## Cd3SeS2 (Fdd2), Li replacing Cd, Wyckoff site 16b, x = 0.01, y = 0.42, z = 0.51, growth conditions minimizing the defect formation energy
r²SCAN+rVV10 with HSE06 band edges results
remark: further charges may be stable
defect formation energy of the +1 charge state for EF at the valence band edge: 1.30 eV
defect formation energy of the 0 charge state for EF at the valence band edge: 1.13 eV
defect formation energy of the -1 charge state for EF at the valence band edge: 1.41 eV